Within PBEsol, a (100)-oriented film of TaNb2W2Mo (~10 Å thick, indexed on the ordered crystal's axes, outermost Mo replaced by Al) is found to have a mean density of states in a window of roughly ±0.2 eV centred on EF of 0.966 states/eV per atom.
Mg3RhAg2 in P4/mmm was studied in WC, where its mean density of states in a window of roughly ±0.2 eV centred on EF equals 0.297 states/eV per atom.
The (1 0 0) surface of Ta5Au in Cmmm (5.1 Å thick) was studied in r²SCAN+SOC, where its mean density of states in a window of roughly ±0.2 eV centred on EF equals 0.999 states/eV per atom.
The (1 1 0) surface of Co5GeSi4 in P4/m (13.6 Å thick) was studied in HSE06, where its mean density of states in a window of roughly ±0.2 eV centred on EF equals 0.194 states/eV per atom.
A (10-10) film of Y2RhGa3 (about 14 Å thick (on the ordered crystal's own axes), with Al for the outermost Ga) was studied in HSE06, where its mean density of states in a window of roughly ±0.2 eV centred on EF equals 0.345 states/eV per atom.
Within PBEsol, Hf5Zn in P4/mmm is found to have a mean density of states in a window of roughly ±0.2 eV centred on EF of 1.182 states/eV per atom, a Hill-averaged shear modulus GH of 50.42 GPa, an E_VRH of 131.3 GPa, an elastic modulus C11 of 180.2 GPa, an elastic modulus C12 of 60.64 GPa and an elastic modulus C13 of 94.27 GPa.
A sheet of MnS2 in R-3m (2 layers) was studied in vdW-DF2, where its mean density of states in a window of roughly ±0.2 eV centred on EF equals 0.309 states/eV per atom, its DOS spin polarization near EF equals -29.63 % and its largest single-site spin moment (m_max) equals 2.804 Bohr magnetons.
The (001) surface of TiCoP in Pnma (10.2 Å film) was studied in r2SCAN, where its mean density of states in a window of roughly ±0.2 eV centred on EF equals 0.739 states/eV per atom.
Within HISS+SOC, the (1 0 0) surface of BaAu2InBi in I-4m2 (7.0 Å thick) is found to have a mean density of states in a window of roughly ±0.2 eV centred on EF of 0.450 states/eV per atom.
Within PBEsol, the (11-20) surface of Hf2PdP2 in P63/mmc (7.8 Å thick) is found to have a mean density of states in a window of roughly ±0.2 eV centred on EF of 0.392 states/eV per atom.
Within SCAN+rVV10, the (001) surface of SrPdSi in P213 (13.0 Å film) is found to have a mean density of states in a window of roughly ±0.2 eV centred on EF of 0.471 states/eV per atom.
The (1 1 0) surface of Ta5Fe in P4/mmm (9.0 Å thick) was studied in HSE06, where its mean density of states in a window of roughly ±0.2 eV centred on EF equals 0.715 states/eV per atom, its DOS spin polarization near EF equals -4.45 % and its largest single-site spin moment (m_max) equals 2.777 Bohr magnetons.
Within OFR2, LaPd2Ga in P63/mmc is found to have a mean density of states in a window of roughly ±0.2 eV centred on EF of 0.529 states/eV per atom.
Within MS-PBEl, the (11-20) surface of FePd3 in R-3m (8.2 Å thick) is found to have a mean density of states in a window of roughly ±0.2 eV centred on EF of 0.847 states/eV per atom, a DOS spin polarization near EF of -44.32 % and a largest single-site spin moment (m_max) of 3.315 Bohr magnetons.
Within PBEsol, the (1 0 0) surface of ZrIrPtZn in I-4m2 (10.2 Å thick) is found to have a mean density of states in a window of roughly ±0.2 eV centred on EF of 0.600 states/eV per atom.
CrAl in P4/nmm was studied in HSE06, where its mean density of states in a window of roughly ±0.2 eV centred on EF equals 0.289 states/eV per atom and its Fermi-surface average of vF equals 5.057 10⁵ m/s.